Calculations on NiCsBr₄ [C2/m] with r2SCAN+U+rVV10 yield a shortest Ni–Br bond length of 2.38 Å and a shortest Cs–Br bond length of 3.52 Å.
Calculations on Ag₃PtY₂ [Pmm2] with DFT (r2SCAN) yield an unscreened plasma energy of the conduction electrons of 4.66 eV, a lowest principal unscreened plasma frequency of 3.76 eV, an energy of the lowest-lying plasmon of 10.54 eV, a plasmonic quality factor −ε_1/ε_2 at 633 nm of 0.77, a fraction of incident sunlight absorbed by an opaque specimen of 35 % and a visible light transmission (VLT) through a 10 nm film of 41 %.
With DFT (r2SCAN), we obtain for Ag₂TeF₆ [P4₂/mnm] a 4d-projected electron count per Ag site in the occupied bands of 9.9, an occupied Ag 4d band centre relative to the VBM of -1.30 eV, a 5s-projected electron count per Te site in the occupied bands of 1.8, an occupied Te 5s band centre relative to the VBM of -8.96 eV, a 5p-projected electron count per Te site in the occupied bands of 1.4 and an occupied Te 5p band centre relative to the VBM of -6.99 eV.
Calculations on OsTb₂B₆ [Pbam] with DFT (r2SCAN) yield an elastic stiffness C44 of 198 GPa, an elastic stiffness C55 of 204 GPa and an elastic stiffness C66 of 213 GPa.
Calculations on Tc₂ThSi₂ [I4/mmm] with DFT (r2SCAN) yield a wavelength of the dip in reflectivity of 570 nm and a reflectivity at the dip wavelength of 38 %.
With DFT (r2SCAN), we obtain for Bi₃YO₆ [R3̄] an elastic stiffness C11 of 94.0 GPa, an elastic stiffness C12 of 19.2 GPa, an elastic stiffness C13 of 39.8 GPa, an elastic stiffness C33 of 102 GPa, an elastic stiffness C44 of 33.0 GPa and an elastic stiffness C14 of 0.2 GPa.
With hybrid DFT (HSE06), we obtain for C10H24AlN3 [P-1] a theoretical minimum direct band gap of 5.59 eV and a theoretical electronic band gap E_g with SOC included of 5.59 eV.
With DFT (r2SCAN), we obtain for CuIr₂Sc₃ [P4/mmm] a modulus of rigidity of 67.8 GPa, an E-modulus of 175 GPa, a Poisson's coefficient ν of 0.29, a volumetric mass density of 9.64 g/cm³, a B of 141 GPa and a universal elastic anisotropy (A_U) of 0.09.
With DFT (r2SCAN), we obtain for Tb₃Li₄SbS₈ [R3̄m] an electron effective mass in the ab plane of 0.56 m_e and an electron effective mass m_e* along the c direction of 0.66 m_e.
Calculations on the 121Sb Mössbauer spectrum of RhPd3Sb2 [Ibam] with DFT (r2SCAN) yield a Sb isomer shift relative to InSb of 1.12 mm/s, a nuclear quadrupole coupling constant of antimony of 5.89 mm/s, an antimony electric field gradient (V_zz) of -13.4 ×10²¹ V/m² and an EFG asymmetry (Sb) of 0.27.
Calculations on RuP₃O₉ [P2₁/c] with DFT (r2SCAN) yield an energy above the ground-state hull of 12 meV atom⁻¹, a cohesive energy (E_coh) of 5.23 eV atom⁻¹ and a volumetric mass density of 2.86 g/cm³.
Calculations on Tl2CrPu3O12 [C2/m] with r2SCAN+U yield a shortest Pu–O bond length of 1.86 Å, a shortest Cr–O bond length of 1.95 Å and a shortest Tl–O bond length of 2.91 Å.